Calculations on CdLa<sub>2</sub>MnO<sub>6</sub> (space group R3) (R3 site ordering, fraction of unlike pairs = 57%) with MACE-MPA-0 (machine-learned potential) yield a G<sub>H</sub> of 38.40 GPa, an E<sub>VRH</sub> of 104.8 GPa, an ω<sub>max</sub>(Γ) of the simulation cell of 602.6 cm-1, an energy relative to the R-3 ordering of 53.36 meV per atom, a ν (Hill average) of 0.364 and a longitudinal acoustic velocity (polycrystalline average) of 5.269 km/s.

With PET-OMAD-S (machine-learned potential), we obtain for Ag2ZnS2 (space group P21/c) a G<sub>H</sub> of 10.17 GPa, an E<sub>VRH</sub> of 29.21 GPa, a ν (Hill average) of 0.436, a longitudinal acoustic velocity (polycrystalline average) of 3.805 km/s, a v<sub>t</sub> (polycrystal) of 1.279 km/s and a Debye temperature from elastic constants of 164.0 K.

With PBEsol, we obtain for Na2MgH4 (space group I4/mmm) a G<sub>H</sub> of 23.50 GPa, an E<sub>VRH</sub> of 56.44 GPa, a C11 of 61.77 GPa, a C12 of 13.02 GPa and a C13 of 18.53 GPa.

Calculations on CrV<sub>3</sub> (space group P4/nmm) with SevenNet-l3i5 (machine-learned potential) yield a G<sub>H</sub> of 50.93 GPa, an E<sub>VRH</sub> of 140.9 GPa, a C11 of 280.1 GPa, a C12 of 164.9 GPa, a C13 of 158.6 GPa and a C33 of 280.7 GPa.

Calculations on Co<sub>3</sub>Ni<sub>7</sub>PdPt (space group Fmmm) with EAM (force field) yield a G<sub>H</sub> of 67.91 GPa, an E<sub>VRH</sub> of 181.7 GPa, a ν (Hill average) of 0.338, a longitudinal acoustic velocity (polycrystalline average) of 5.091 km/s, a v<sub>t</sub> (polycrystal) of 2.521 km/s and a Debye temperature from elastic constants of 373.1 K.

Calculations on V2PdCu (space group P4/mmm) with PET-OMat-S (machine-learned potential) yield a G<sub>H</sub> of 69.31 GPa, an E<sub>VRH</sub> of 184.1 GPa, a C11 of 227.4 GPa, a C12 of 183.7 GPa, a C13 of 132.5 GPa and a C33 of 256.9 GPa.

Calculations on Ga2Al4N3As3 (space group P3m1) with PET-OMAD-S (machine-learned potential) yield a G<sub>H</sub> of 28.91 GPa, an E<sub>VRH</sub> of 78.90 GPa, a C11 of 125.2 GPa, a C12 of 76.34 GPa, a C13 of 71.42 GPa and a C33 of 203.1 GPa.

Calculations on Sn3PtS2Se6 (space group P2/m) with MACE-MPA-0+D3(BJ) (machine-learned potential) yield a G<sub>H</sub> of 21.44 GPa, an E<sub>VRH</sub> of 54.53 GPa and a ν (Hill average) of 0.272.

With MACE-MPA-0 (machine-learned potential), we obtain for Au<sub>4</sub>CoGa (space group Cmmm) a G<sub>H</sub> of 25.56 GPa, an E<sub>VRH</sub> of 72.00 GPa, a ν (Hill average) of 0.408, a longitudinal acoustic velocity (polycrystalline average) of 3.270 km/s, a v<sub>t</sub> (polycrystal) of 1.286 km/s and a Debye temperature from elastic constants of 170.8 K.

Calculations on C<sub>5</sub>Si<sub>2</sub>TaTi<sub>2</sub> (space group P3m1) with MACE-MPA-0 (machine-learned potential) yield a G<sub>H</sub> of 60.53 GPa, an E<sub>VRH</sub> of 161.3 GPa, a C11 of 256.2 GPa, a C12 of 117.9 GPa, a C13 of 109.7 GPa and a C33 of 253.4 GPa.

With MACE-MPA-0 (machine-learned potential), we obtain for Ag<sub>5</sub>AuCu<sub>2</sub> (space group Amm2) a G<sub>H</sub> of 25.59 GPa, an E<sub>VRH</sub> of 70.36 GPa, an ω<sub>max</sub>(Γ) of the simulation cell of 182.9 cm-1, an energy relative to the Pmm2 ordering of 18.14 meV per atom, a ν (Hill average) of 0.375 and a longitudinal acoustic velocity (polycrystalline average) of 3.447 km/s.

With PET-MAD-S 1.6 (machine-learned potential), we obtain for ordered BaHf<sub>0.5</sub>Zr<sub>0.5</sub>Sb<sub>2</sub> (space group P2/m) a G<sub>H</sub> of 30.43 GPa, an E<sub>VRH</sub> of 75.91 GPa, a ν (Hill average) of 0.247, a longitudinal acoustic velocity (polycrystalline average) of 3.702 km/s, a v<sub>t</sub> (polycrystal) of 2.146 km/s and a Debye temperature from elastic constants of 222.4 K.

With PET-OMAD-S (machine-learned potential), we obtain for CGe<sub>3</sub>Si<sub>2</sub> (space group Cm) a G<sub>H</sub> of 58.87 GPa, an E<sub>VRH</sub> of 147.8 GPa, a ν (Hill average) of 0.255, a Vickers hardness H<sub>V</sub> from an empirical formula of 8.889 GPa, a longitudinal acoustic velocity (polycrystalline average) of 6.273 km/s and a v<sub>t</sub> (polycrystal) of 3.596 km/s.

With PET-OMat-S (machine-learned potential), we obtain for Ag2CdSiSe2Te2 (space group Pc) a G<sub>H</sub> of 14.69 GPa, an E<sub>VRH</sub> of 39.42 GPa, an ω<sub>max</sub>(Γ) of the simulation cell of 375.9 cm-1, an energy relative to the Fmm2 ordering of -5.334 meV per atom, a ν (Hill average) of 0.342 and a longitudinal acoustic velocity (polycrystalline average) of 3.349 km/s.

With PET-OMat-S (machine-learned potential), we obtain for AgAlSTe (space group I2<sub>1</sub>2<sub>1</sub>2<sub>1</sub>) a G<sub>H</sub> of 15.44 GPa, an E<sub>VRH</sub> of 41.46 GPa, a ν (Hill average) of 0.342, a longitudinal acoustic velocity (polycrystalline average) of 3.719 km/s, a v<sub>t</sub> (polycrystal) of 1.821 km/s and a Debye temperature from elastic constants of 204.9 K.

Calculations on CdHgS<sub>6</sub>Zn<sub>4</sub> (space group P3m1) with MACE-MPA-0+D3(BJ) (machine-learned potential) yield a G<sub>H</sub> of 20.80 GPa, an E<sub>VRH</sub> of 56.65 GPa, a C11 of 97.26 GPa, a C12 of 55.11 GPa, a C13 of 45.47 GPa and a C33 of 131.7 GPa.